Simulation summary

| compound | case | theory | remark | result |
|---|---|---|---|---|
| bare (0001) face of beta-Si3N4 | C atom (bonded to 3 H and N; C-N 1.49 Å; one of 7 alike) of intact adsorbed Sn(NMe2)4, coverage = 0.67/nm2 | r²SCAN+rVV10 | the surface is metastable, as it has a lower form | minimum C–H bond length 1.08 angstrom; longest C–H bond 1.09 angstrom; z coordinate relative to the highest non-hydrogen atom of the slab without adsorbate 2.4 angstrom |
| clean Ru(0001) | C atom (bonded to 3 H and Hf, and to 3 Ru of the surface) of intact adsorbed HfCp2Me2, coverage = 0.99/nm2 | r²SCAN+rVV10 | partly dissociated, with a bond stretched by over 18% | minimum C–H bond length 1.11 angstrom; longest C–H bond 1.16 angstrom; C-Hf bond distance 2.76 angstrom; shortest C–Ru bond length to the surface 2.16 angstrom; maximum C–Ru bond distance to the substrate 2.34 angstrom; z coordinate relative to the highest non-hydrogen atom of the slab without adsorbate 1.7 angstrom |